rMS-RPBEl predicts that a neutral S-on-Cd antisite (next to 1 S and 3 Se) in Cd5ZnS2Se4 (P31m) (36-atom cell) has a net spin magnetisation per cell of 1.998 Bohr magnetons and a maximum spin magnetic moment on a single atom of 0.567 Bohr magnetons.

MACE-MPA-0 (machine-learned potential) gives LiCdTi2Al2Ga2 (Fmm2) a bulk modulus B of 91 GPa.